GGA-PBE predicts that BiCuO3 [R-3c] has an a of 5.580 Å, a unit-cell parameter c of 15.22 Å, a D_calc of 7.780 g cm⁻³, an average nearest-neighbour interatomic distance of 1.964 Å and an average bond length from Cu to its 3 closest atoms of 1.896 Å.
r²SCAN predicts that a N dopant on a Se site (N_Se) in YSeH [P-6m2] (1 in 8) has an a of 3.802 Å, a unit-cell parameter c of 3.851 Å, a ⟨d⟩ from the doped site to its 12 NNs of 2.857 Å and a volume change per atom of -3.595 %.
GGA-PBE predicts that Sc2YN3 [C2/m] has an a of 17.08 Å, a length of lattice vector b of 3.290 Å and a unit-cell parameter c of 5.715 Å.
PBE+D3(BJ) predicts that MoReS4 [Pmmn] has an a of 3.113 Å, a length of lattice vector b of 12.06 Å, a unit-cell parameter c of 5.447 Å, a D_calc of 6.666 g cm⁻³, an average nearest-neighbour interatomic distance of 2.385 Å and an average spacing between adjacent layers of 6.029 Å.
r²SCAN predicts that a S dopant on a N site (S_N) (site 2 of 3) in Zr6CN5 [P-3m1] (20% S) has an a of 3.300 Å, a unit-cell parameter c of 16.78 Å, a ⟨d⟩ from the doped site to its 6 NNs of 2.672 Å and a volume change per atom of 7.698 %.
GGA-PBEsol predicts that a Zn dopant on an Al site (Zn_Al) in AlN (25% Zn) has an a of 3.120 Å, a unit-cell parameter c of 5.127 Å, a ⟨d⟩ from the doped site to its 4 NNs of 1.976 Å and a volume change per atom of 2.568 %.
GGA-PBEsol gives AlIn2Li4As [C2/m] an a of 8.399 Å, a length of lattice vector b of 4.448 Å, a unit-cell parameter c of 8.264 Å, a D_calc of 4.269 g cm⁻³, an average nearest-neighbour interatomic distance of 2.658 Å and an average bond length from Al to its 14 closest atoms of 3.024 Å.
GGA-PBE predicts that LaNaO2 [I4_1/amd] has an a of 4.817 Å, a unit-cell parameter c of 11.53 Å, a D_calc of 4.812 g cm⁻³, an average nearest-neighbour interatomic distance of 2.443 Å and a smallest interatomic separation of 2.443 Å. As measured, it has a = 4.8, c = 11.29 Å (α-LiFeO2 type).